DFT results

formula & system & method & remark & oxygen-17 quadrupolar coupling C_Q [MHz] \\
\hline
low-density amorphous structure of InGaZnO4 at 5.24 grams per cubic centimetre & O atom (bonded to 1 In and 3 Zn; 2.96 Å from the defect) at an O vacancy holding one H (charge +1; as H on metal; the missing O was bonded to 1 Ga and 2 Zn; nearest metals Ga at 1.9 Å, Zn at 2.1 Å, Zn at 2.2 Å, Zn at 3.0 Å and Ga at 3.0 Å) & HSE06 on r2SCAN geometries & such values missed their lab check; a learned potential made the glass; includes a lasting rearrangement of the glass & 1.95 \\